Calculated properties

Mn₆FeCo₅ (Immm, No. 71) by DFT (PBEsol) -> near-Fermi-level density of states (DOS, window half-width ≈ 0.4 eV) 0.955 states/eV per atom, spin polarization ratio near the Fermi energy 71.98 %, polycrystalline shear modulus in the Voigt-Reuss-Hill approximation 110.8 GPa, Hill Young's modulus EH 286.1 GPa, largest local spin magnetic moment μ_spin 2.596 μB, Poisson's ratio (Hill) 0.291
PdCu₄Ni₂ (P-1, No. 2) by PBEsol+DMFT -> largest paramagnetic-state d-shell local moment at long times 0.290 μB, largest instantaneous d-shell magnetic moment 0.998 μB, mass enhancement factor 1.906
ZrPtSi(10-10) (P6₃mc, No. 186), 7.3 Å slab by HSE06 hybrid DFT -> vacuum work function 4.91 eV
hexagonal V₅Si₃, substitutional Sb impurity at the Si site (Sb_Si), 1/12 substitution by MACE-MPA-0 (machine-learned potential) -> substitutional energy 1.66 eV
Ge₄C (C2/m, No. 12) by PET-OMat-S (machine-learned potential) -> Debye temperature (elastic) 395.8 K
BaMgZn₂Al₂ (P-3m1, No. 164), neutral vacant Mg site (VMg), supercell size: 24 atoms, reference: pure elements by r2SCAN+D3(BJ)+SOC (remark: doubtful) -> E_form 1.10 eV
La3CuO6 (Cmc21), neutral O vacancy (site 4 of 4), 40-atom cell, from the pure elements by DFT (PBEsol) -> E_form 1.79 eV
Pd₆Au₂Ag (C2/m, No. 12) by DFT (PBEsol) -> bulk elastic modulus 187 GPa
TaNbO5 (Pmc21) by DFT (PBEsol) (remark: doubtful) -> hole conductivity effective mass (directional harmonic mean) 4.792 mₑ
Rh₅Co(10-10) (P-3m1, No. 164), 4.6 Å slab by HSE06 hybrid DFT -> near-Fermi-level density of states (DOS, window half-width ≈ 0.2 eV) 0.487 states/eV per atom, spin polarization ratio near the Fermi energy -46.88 %, largest local spin magnetic moment μ_spin 2.377 μB
IrCo8 (I4/mmm), (001) surface, 5.3 Å film by HSEsol (remark: doubtful: the cells may be in different spin or electronic states, so their differences needn't come from the stated change) -> near-Fermi-level density of states (DOS, window half-width ≈ 0.2 eV) 0.242 states/eV per atom, spin polarization ratio near the Fermi energy -24.89 %, largest local spin magnetic moment μ_spin 2.222 μB
HfPtSi₂(010) (Pmn2₁, No. 31), 17.1 Å slab by r2SCAN+rVV10 (remark: doubtful: it includes the strain energy of another functional's geometry) -> surface energy σ 2.12 J/m2
MgCdZn₂S₄ (P3m1, No. 156) by PET-OMat-S+D3(BJ) (machine-learned potential) -> bulk elastic modulus 66 GPa
CrPd8 (I4/mmm), (100) surface, 8.2 Å film by r2SCAN meta-GGA (remark: not the ground state) -> net spin moment 0.25 μ_B/atom
TaW₂Mo(010) (Imm2, No. 44), 6.7 Å slab by EAM (force field) -> surface energy σ 2.33 J/m2
BaAuZn₂Si (I4mm, No. 107) by r2SCAN+SOC -> near-Fermi-level density of states (DOS, window half-width ≈ 0.4 eV) 0.359 states/eV per atom
Ru₂Co₃, (001)-oriented film, parent-cubic {110} orientation, thickness of about 13 Å, with replacement of the outermost ruthenium by palladium by vdW-DF-C09 -> net spin moment 1.01 μ_B/atom
Hf₂VPtSe₆Te₂ (Pm, No. 6) by r2SCAN+D3(BJ) -> heat of formation -0.94 eV atom⁻¹
MgSc2N (P63/mmc), (10-10) surface, 13.9 Å film by BLYP -> vacuum work function 2.87 eV
FeCoNi, (001)-oriented film, thickness: approx. 11 Å, indexing: ordered cell, substitution: Cu for outermost Fe by HSE06 hybrid DFT -> vacuum work function 4.27 eV
CaMnRhP₂ (I-4m2, No. 119) by PBEsol+DMFT -> largest paramagnetic-state d-shell local moment at long times 0.436 μB, largest instantaneous d-shell magnetic moment 1.967 μB, mass enhancement factor 1.366
LaYAgCu, (110) film, about 8 Å thick by HSE06 hybrid DFT -> calculated bandgap energy 0.00 eV
WMo3Ru4 (P-6m2), (11-20) surface, 6.9 Å film by DFT (PBEsol) -> vacuum work function 4.25 eV
Y4BiS3 (Cmmm) by DFT (PBEsol) -> cell volume per atom 22.7 Å3/atom
TaNb₅C₃ (R3, No. 146), substitutional Ti impurity at the Ta site (TiTa), 1/4 substitution by PET-OMat-S (machine-learned potential) -> substitutional energy -0.07 eV
Sc₃NiAu₂ (P4/mmm, No. 123), substitutional Pt impurity at the Ni site (PtNi), 1/4 substitution by HSE06 hybrid DFT -> substitutional energy -1.94 eV
Ag₂In₂Sn (P4/mbm, No. 127) by OFR2 (remark: doubtful) -> near-Fermi-level density of states (DOS, window half-width ≈ 0.2 eV) 0.453 states/eV per atom
Ba2IrPdIn4 (Amm2), (010) surface, 11.3 Å film by DFT-LDA (remark: doubtful: it includes the strain energy of another functional's geometry) -> surface energy σ 1.10 J/m2
Mg₃Ag₄Al (I4/mmm, No. 139) by HSE06 hybrid DFT -> stiffness matrix element C33 98.09 GPa, stiffness matrix element C44 57.94 GPa, Poisson's ratio (Hill) 0.272
TiW (R3, No. 146), neutral interstitial O (Oᵢ), W-rich environment, 32 atoms per supercell by r2SCAN+D3(BJ)-ATM (remark: doubtful: it includes the strain energy of another functional's geometry) -> E_form -3.14 eV
CaYPd₆ (P-6m2, No. 187), neutral Y self-interstitial (Yᵢ), supercell size: 24 atoms, reference: pure elements by SOGGA (remark: doubtful: it includes the strain energy of another functional's geometry) -> E_form 0.77 eV
Li₂MgZnN₂ (R3m, No. 160), neutral vacant Li site (VLi) (site 1 of 2), supercell size: 24 atoms, reference: pure elements by SevenNet-l3i5 (machine-learned potential) -> E_form 1.82 eV